Calculated properties

| Formula | Space group | observed | Method | Computed minimum direct energy gap [eV] |
|---|---|---|---|---|
| CdTe | R3m | CdTe (F-43m): band gap = 1.56 eV (0 K) | hybrid DFT (HSE06) | 1.532 |